| formula | space group | system | functional | remark | result | lab value |
|---|---|---|---|---|---|---|
| ordered Cd0.125Zn0.875S0.75Se0.25 | #156 | Zn_S× (site 1 of 6), 48-site supercell | r2SCAN | - | calculated widest gap in the density of states around EF 1.288 eV; calculated HOMO-LUMO gap 0.000 eV | - |
| ordered In0.875Ga0.125Se0.5S0.5 | #1 | Se_i×, 32-site supercell | HSE06+D3(BJ) | - | calculated widest gap in the density of states around EF 1.272 eV; calculated HOMO-LUMO gap 1.272 eV | - |
| NaBaAgSnS4 | #82 | V_S×, 32-site supercell | PBEsol | - | calculated widest gap in the density of states around EF 1.354 eV; calculated HOMO-LUMO gap 1.354 eV | - |
| CrAlF6 | P-31c | In substituting for Al, 1 in 6 | HSE06 | - | calculated widest gap in the density of states around EF 5.529 eV; calculated HOMO-LUMO gap 5.529 eV; total spin moment per cell 18 μB; largest on-site spin moment 2.563 μB | - |
| YPSe4 | - | Si_P in a sheet, 1-in-6 replacement | PBEsol | - | calculated widest gap in the density of states around EF 1.282 eV; calculated HOMO-LUMO gap 0.000 eV | - |
| Rb2Zn3O4 | C2/c | neutral Zn vacancy (site 1 of 2), 36-atom cell | HSE06 | - | calculated widest gap in the density of states around EF 2.706 eV; calculated HOMO-LUMO gap 0.266 eV; total spin moment per cell 2 μB; largest on-site spin moment 0.414 μB | - |
| ordered Sn0.5Ge0.5Se0.125Te0.875 | #1 | - | HISS | - | calculated widest gap in the density of states around EF 0.626 eV; calculated HOMO-LUMO gap 0.626 eV | - |
| ordered Ga0.75Al0.25Se0.75S0.25 | #156 | Te_Se (site 6 of 6), 1-in-18 replacement | OFR2 | - | calculated widest gap in the density of states around EF 1.243 eV; calculated HOMO-LUMO gap 1.243 eV | - |
| SbS2 | #12 | Sn_Sb (site 2 of 2), 1-in-12 replacement | HSE06+D3(BJ) | - | calculated widest gap in the density of states around EF 1.350 eV; calculated HOMO-LUMO gap 0.000 eV | - |
| rock-salt GaN | - | - | DD-RSH-CAM | - | calculated widest gap in the density of states around EF 2.396 eV; calculated HOMO-LUMO gap 2.396 eV | GaN (P63mc): band gap 3.5 eV (bulk) |
| KP2BiSe6 | P21 | - | B3PW91 | - | calculated widest gap in the density of states around EF 3.044 eV; calculated HOMO-LUMO gap 3.044 eV | - |
| ordered Hf0.5Zr0.5SSe | #156 | Br_S (site 3 of 4), 1-in-12 replacement | HSE06+D3(BJ) | doubtful | calculated widest gap in the density of states around EF 0.907 eV; total spin moment per cell 0.500 μB; largest on-site spin moment 0.104 μB | - |